Calculated properties

bare TiN(100), surface Ti atom (bonded to 5 N, and to Cl of the adsorbate; level with the adsorbate-free surface's top heavy atom) beside the adsorbed product of the step SiMe3Cl → SiMe3* + Cl*, coverage 0.86 per nm² by RPBE ΔSCF on r2SCAN+rVV10 geometries (remark: its lab check passed, but had no case like this; the product may have lower forms) => core-level Ti 2p3/2 binding-energy shift (relative to the substrate's own line) 0.36 eV